{"compound": "Li18ZnNi3Mn4(CO3)8F18", "space_group": "P3", "method": "harmonic phonons (r²SCAN, with PBEsol+U's Born charges)", "zero-point energy (ZPE) calculated with r2SCAN [meV atom⁻¹]": 85.7, "highest r2SCAN phonon frequency [1/cm]": 1536, "ω_min at cell-doubling q-points (r2SCAN, negative if imaginary) [1/cm]": 16, "upper edge divided by lower edge of the lowest-frequency gap in the r2SCAN phonon spectrum (set to 1 without a gap)": 1.02}